[r2SCAN meta-GGA] orthorhombic lanthanum copper titanium selenide (La2CuTiSe5) (Cmc21, no. 36): average electron effective mass = 1.90 mₑ
[r2SCAN+rVV10] triclinic C10H6Br2O2S3 (P-1, no. 2): average electron effective mass = 4.60 mₑ
[r2SCAN meta-GGA] cubic dicalcium stannide: average electron effective mass = 0.47 mₑ
[r2SCAN+rVV10] monoclinic CsUTe2Cl (P21/m, no. 11): average electron effective mass = 8.00 mₑ
[r2SCAN+rVV10] tetragonal ordered Hg0.25Cd0.75Te (P-4m2, no. 115): average electron effective mass = 0.07 mₑ
[r2SCAN+rVV10] triclinic C20H12ClFO2S (P-1, no. 2): average electron effective mass = 4.80 mₑ
[r2SCAN meta-GGA] trigonal thallium iridium fluoride (Tl2IrF6) (P-3m1, no. 164): average electron effective mass = 42.00 mₑ
[r2SCAN+rVV10] triclinic potassium thallium gold chloride (K2TlAuCl6) (P-1, no. 2): average electron effective mass = 0.39 mₑ
[r2SCAN+rVV10] orthorhombic Fr2AgBi intermetallic (Cmcm, no. 63): average electron effective mass = 0.17 mₑ
[r2SCAN meta-GGA] trigonal strontium zinc ruthenium oxide (Sr3ZnRu2O9) (P-3m1, no. 164): average electron effective mass = 3.20 mₑ
[r2SCAN+rVV10] rhombohedral cesium gadolinium telluride (CsGdTe2) (R-3m, no. 166): average electron effective mass = 0.55 mₑ
[r2SCAN+rVV10] monoclinic C10H20N2O8 (Pc, no. 7): average electron effective mass = 8.80 mₑ
[r2SCAN meta-GGA] Na3Pu4O12 (P-1): average electron effective mass = 7.60 mₑ
[r2SCAN meta-GGA] rhombohedral strontium actinium hafnium oxide (SrAc2HfO6) (R3, no. 146): average electron effective mass = 0.41 mₑ
[r2SCAN meta-GGA] rhombohedral strontium bismuth indium oxide (SrBiIn2O6) (R3, no. 146): average electron effective mass = 3.00 mₑ
[r2SCAN+U] orthorhombic samarium manganite: average electron effective mass = 1.30 mₑ
[r2SCAN meta-GGA] tetragonal indium aluminum phosphide (In2AlP3) (I-4m2, no. 119): average electron effective mass = 0.16 mₑ
[r2SCAN+rVV10] hexagonal CsCdCl3 (P63/mmc): average electron effective mass = 0.42 mₑ
[r2SCAN meta-GGA] rhombohedral strontium praseodymium rhodium oxide (Sr3PrRhO6) (R-3c, no. 167): average electron effective mass = 3.40 mₑ
[r2SCAN meta-GGA] monoclinic calcium bismuth oxide (CaBiO3) (C2/m, no. 12): average electron effective mass = 0.45 mₑ
[r2SCAN meta-GGA] orthorhombic BaCoOS (Cmcm, no. 63): average electron effective mass = 2.20 mₑ
[r2SCAN+U] langbeinite-type Cs2Ni2Mo3O12: average electron effective mass = 37.00 mₑ
[r2SCAN+U+rVV10] cubic rubidium calcium vanadium chloride (Rb2CaVCl6) (Fm-3m, no. 225): average electron effective mass = 2.20 mₑ
[r2SCAN+U] tetragonal potassium barium chromium fluoride (KBa2Cr2F11) (I4/mmm, no. 139): average electron effective mass = 5.10 mₑ